DFT results

1. LiTl2Bi3Se6 (C2/m, #12), +0.75% biaxial strain in the (010) plane: PBE energy relative to the unstrained cell 0.584 meV/atom, mean in-plane stress, positive in tension 0.478 GPa
2. WSTe (R3m, #160): r2SCAN+rVV10 calculated band gap 0.8 eV